First-principles data

r²SCAN + harmonic transition-state theory gives S migration by the interstitial mechanism in TiSi2 in Fddd (at rest S takes a site of Si and pushes that atom out, with a the shortest axis and c the longest, in the slowest direction, along [100]) (remark: not checked against measurements; the lowest interstitial has a host atom off its site, which may take a high barrier to reach; most of the impurity would be trapped at vacancies, so a measured diffusivity would be lower) a log10 of the diffusion coefficient in m²/s at 800 °C of -13.2 and a base-10 logarithm of the Arrhenius prefactor for diffusion in m²/s at 400 °C of -7.4. PBEsol on r²SCAN geometries gives Au on Zr's site in amorphous Zr41Si11N48 (mean over sites) (remark: not checked against measurements; a learned potential made the glass) a formation energy of the substitutional atom, bulk Au and Zr references of 3.90 eV. optB86b-vdW on r²SCAN geometries predicts that Fe migration by the vacancy mechanism in TaSi2 in P6222 (on Ta's site, paired with a vacancy of Ta) has a m_Fe, lowest-energy state of 0 Bohr magnetons. ωB97M-V/SMD//B3LYP-D4 predicts that splitting of Si(OSiH₃)₂(OH)–CH₃ (a cluster mimicking low-k organosilica) at the Si–C bond by HF and H₃O⁺ acting together in water (1 M pre-complexed etchant, +3 explicit H2O, associative route) (remark: this method missed its lab check) has a Gibbs energy change ΔG for forming the prereaction complex from the separated reactants at 25 °C of 24.8 kJ/mol, a free energy of TS1 with respect to the isolated reactants at 25 °C (Si–F formation with 3 H transfers) of 71.2 kJ/mol, a G(adduct intermediate) − G(separated reactants) at 25 °C of 36.9 kJ/mol, a ΔG(TS2) vs. separated reactants (Si–C scission, 2 H transfers, 25 °C) of 164.6 kJ/mol and a relative Gibbs energy of the post-reaction complex (25 °C, separated reactants as zero) of -85.6 kJ/mol. rev-vdW-DF2//r²SCAN+rVV10 gives the removal of one surface atom as WO2Cl2(g) on W(110), with half a layer of O in threefold hollows (2×1), after adsorbing 7.1 Cl per nm² (1.13 nm² cell) (remark: not checked against measurements; a rebuilt layer, which a real surface needn't reach; an upper bound) an energy required for removal at the least strongly held site found, any ligands being taken from the surface of 3.53 eV. PBEsol on HSE06 geometries gives an O vacancy (charge +2; 3.0 Å into the amorphous SiO2 from the interface; nearest its centre are O at 2.4 Å, O at 2.6 Å and Si at 2.6 Å) in a stack of orthorhombic Hf₀.₅Zr₀.₅O₂(100)/amorphous SiO₂ stack (remark: atoms' shifts narrowly missed their lab check; one small model of the interface; the alloy is an ordered stand-in) a defect-induced O 1s BE shift in the initial-state approximation (one atom, 2.4 Å from the defect center) of 1.77 eV, a defect-induced O 1s BE shift in the initial-state approximation (one atom, 2.6 Å from the defect center) of 1.62 eV, a defect-induced initial-state Si 2p binding-energy shift for one atom 2.6 Å from the defect center (lower-valued of 2 site types at that distance) of 1.91 eV, a defect-induced initial-state Si 2p binding-energy shift for one atom 2.6 Å from the defect center (higher-valued of 2 site types at that distance) of 2.05 eV, a defect-induced O 1s BE shift in the initial-state approximation (one atom, 2.7 Å from the defect center) of 1.61 eV and a defect-induced O 1s BE shift in the initial-state approximation (one atom, 2.8 Å from the defect center) of 1.62 eV. RPBE//r²SCAN+rVV10 gives the removal of one surface atom as GaO(g) on initially bare GaAs(110), after adsorbing 0.7 O per nm² (1.35 nm² cell) (remark: not checked against measurements; a rebuilt layer, which a real surface needn't reach; an upper bound) an energy required for removal at the least strongly held site found, any ligands being taken from the surface of 5.26 eV. TASK predicts that the O interstitial near the amorphous Al₂O₃/bixbyite In₂O₃(001) interface (0.0 Å into the amorphous Al2O3 from interface 2, bonded to 1 Al + 1 In + 1 O at charge +2, bonded to 4 In at charge -2) (remark: one site in one model; the defect moves or rebonds away from this site; its depth differs with its charge; the same calculation in HSE06 missed its lab check) has an effective electron correlation energy, U_eff, of the defect in charge state 0 of 1.26 eV and an effective electron correlation energy, U_eff, of the defect in charge state -1 of -0.27 eV.